Formula; Case; Theory; Remark; Reaction enthalpy at 298 K [eV]
reaction MoH2Cp2(g) + Si2H6(g) → MoSi2(s) + 2 CpH(g) + 3 H2(g); -; CCSD(T) with measured sublimation enthalpies and rev-vdW-DF2's formation energy of the solid; -; -2.21
reaction MoO2(acac)2(g) + 7 CH3OH(g) → Mo(s) + 13/2 CO2(g) + 21/2 CH4(g); acac: acetylacetonate; ωB97M-V with measured sublimation enthalpies; this method missed its lab check; -7.62
reaction Ru(EtCp)(dmpd)(g) + 29/2 O2(g) → Ru(s) + 14 CO2(g) + 9 H2(g) + H2O(g); dmpd: 2,4-dimethylpentadienyl; CCSD(T) with measured sublimation enthalpies; -; -60.40
reaction Rh(C2H4)2(acac)(g) + 43/6 O3(g) → Rh(s) + 7 CO2(g) + 2 CO(g) + 15/2 H2O(g); acac: acetylacetonate; CCSD(T) with measured sublimation enthalpies; -; -58.08
reaction W((CH3)3CN)2(N(CH3)2)2(g) + 5 chd(g) → W(s) + 5 cyclo[CH2CH2CH2CH2CHCH](g) + 2 CH3C(CH2)CH3(g) + 4 HCN(g); chd: 1,3-cyclohexadiene; ωB97M(2) with measured sublimation enthalpies; the same calculation in ωB97M-V missed its lab check; 1.49
reaction 2 Al(CH3)3(g) + 1/2 [NiCl2]2(g) → Ni(s) + 2 Al(CH3)2Cl(g) + 2 CH3(g); -; ωB97M(2) with measured sublimation enthalpies; the same calculation in ωB97M-V missed its lab check; 0.71
reaction Ni(acac)2(g) + 5 AlH(CH3)2(g) → NiAl3(s) + 2 Al(acac)(CH3)2(g) + 5/2 H2(g) + 6 CH3(g); acac: acetylacetonate; ωB97M-V with measured sublimation enthalpies and rev-vdW-DF2's formation energy of the solid; this method missed its lab check; 1.98
5 Ti(CH3)Cl3 + 3 SiCl4 + 16 H2 → Ti5Si3 + 5 CH4 + 27 HCl (Ti5Si3 solid, all other species gaseous); -; ωB97M(2) with measured sublimation enthalpies and rev-vdW-DF2's formation energy of the solid; the same calculation in ωB97M-V missed its lab check; 14.58
reaction Cu(hfac)(vtms)(g) + 8 O3(g) + 5/2 H2(g) → Cu(s) + vtms(g) + 5 CO2(g) + 8 O2(g) + 6 HF(g); hfac: hexafluoroacetylacetonate, vtms: vinyltrimethylsilane, SiC5H12; ωB97M-V with measured sublimation enthalpies; this method missed its lab check; -35.12
reaction Ir(C2H4)2Cp(g) + 9/16 N2H4(g) → Ir(s) + 7/8 CpH(g) + 7/4 C2H4(g) + 9/8 HCN(g) + 15/16 H2(g); -; ωB97M(2) with measured sublimation enthalpies; the same calculation in ωB97M-V missed its lab check; 1.60
reaction Co(iPr-amd)2(g) + 2 SiH4(g) → CoSi2(s) + 2 CH3CH(CH3)NC(CH3)NC(CH3)CH3(g) + 5 H2(g); iPr-amd: N,N'-diisopropylacetamidinate; ωB97M(2) with measured sublimation enthalpies and rev-vdW-DF2's formation energy of the solid; the same calculation in ωB97M-V missed its lab check; -0.57
Ti(C6H6)2(g) + SiH4(g) → TiSi(s) + 2 C6H6(g) + 2 H2(g); -; ωB97M-V with measured sublimation enthalpies and rev-vdW-DF2's formation energy of the solid; this method missed its lab check; -2.53
reaction 5 MoCl5(g) + 37 SiHCl3(g) → Mo5Si3(s) + 34 SiCl4(g) + 37/2 H2(g); -; CCSD(T) with measured sublimation enthalpies and rev-vdW-DF2's formation energy of the solid; -; -27.10
the reaction Co(tmeda)Cl2(g) + H2O(g) → Co(s) + tmeda(g) + 1/2 O2(g) + 2 HCl(g); tmeda: tetramethylethylenediamine; ωB97M-V with measured sublimation enthalpies; this method missed its lab check; 3.79
reaction Ti(C6H6)2(g) + Si2H6(g) → TiSi2(s) + C6H6(g) + 3 C2H2(g) + 3 H2(g); -; CCSD(T) with measured sublimation enthalpies and rev-vdW-DF2's formation energy of the solid; -; 4.04